With DFT-HSE06, we obtain for a sheet of HgGeS2 a computed E_g^dir of 0.877 eV.